Calculated properties

crystal & symmetry & case & experiment & theory & remark & result \\
\hline
orthorhombic CsKPdCl4 & Pmmm & +3% (001) biaxial strain & - & r²SCAN & - & computed min. direct gap 1.927 eV \\
trigonal ordered Na0.5Li0.5BeP & P-3m1 & - & - & HSE06 & - & computed min. direct gap 2.740 eV \\
orthorhombic BaZnTe2O7 & Ama2 & (001) biaxial strain, ε∥ = -3%, ε⊥ = 0 & - & r2SCAN+D3(BJ)+SOC & - & computed min. direct gap 2.569 eV \\
rhombohedral CdPb3S3Se & R3m & lattice fixed to that of MgPb3S3Se & - & sX-LDA & - & computed min. direct gap 0.810 eV \\
orthorhombic ordered Hg0.25Cd0.75Se0.5Te0.5 & Cmm2 & - & - & WC & doubtful: the gap is so narrow that the bands may be crossed or inverted & computed min. direct gap 0.018 eV \\
orthorhombic Cd2ZrO4 & Pbam & lattice fixed to that of Ca2ZrO4 & - & M06 & - & computed min. direct gap 3.479 eV \\
monoclinic LuYTl2Te3S & Pm & lattice fixed to that of LaYTl2Te3S & - & WC & - & computed min. direct gap 1.007 eV \\
gamma-CsPbI3 & - & -1% (001) biaxial strain & - & HSE06 & - & computed min. direct gap 3.320 eV; elastic strain energy 0.580 meV/atom; ⟨σ∥⟩ (tension positive) -0.199 GPa \\
ZnS & R3m & - & ZnS (zinc blende, F-43m): band gap 3.7 eV & DSH+SOC & - & computed min. direct gap 3.999 eV \\
CaV2O6 & C2/m & -1.5% biaxial strain in the (001) plane & - & TASK & - & computed min. direct gap 3.606 eV \\
tetragonal Cs2K2OIBr & I4mm & - & - & evGW0@PBEsol & - & computed min. direct gap 3.177 eV \\
tetragonal SrGeP2 & I-42d & - & - & HSE06 & - & computed min. direct gap 2.023 eV \\